Simulation summary

| formula | space group | system | method | remark | result |
|---|---|---|---|---|---|
| trigonal TiMo₃Co₈ intermetallic | P3m1, no. 156 | - | PET-OMat-S (machine-learned potential) | - | elastic constant C44 81.19 GPa; Poisson's ratio (Hill average) 0.277; longitudinal speed of sound in a polycrystal 5.882 km/s; transverse speed of sound in a polycrystal 3.264 km/s; elastic Debye temperature 472.0 K |
| vacancy-ordered double perovskite Rb₂SeBr₆ | - | uniaxially strained by +1.2% along [111] | r²SCAN | doubtful | electron effective mass 0.39 m_e |